First-principles data

| Crystal | Symmetry | experimental value | Method | Thermal expansion coefficient along the a axis at 300 K [×10⁻⁶ K⁻¹] | Axial thermal expansivity (1/b)(db/dT) at 300 K [×10⁻⁶ K⁻¹] | Lattice thermal expansion coefficient (1/c)(dc/dT) at 300 K [×10⁻⁶ K⁻¹] |
|---|---|---|---|---|---|---|
| 8H-ZnS | P63mc | ZnS (hexagonal, P63mc): linear thermal expansion coefficient = 6.5 10⁻⁶/K (in the basal plane); ZnS (α (hexagonal), P63mc): linear thermal expansion coefficient = 4.59 10⁻⁶/K (single crystal, along c) | DFT (r2SCAN) | 7.1 | 7.1 | 7.1 |
| CoNb3S6 | P6322 | - | DFT (r2SCAN) | 7.1 | 7.1 | 13.7 |
| MoVO5 | P4/n | - | r2SCAN+U+rVV10 | 0.4 | 0.4 | 60.0 |
| 2H-WS2 | - | - | r2SCAN+rVV10 | 5.6 | 5.6 | 9.5 |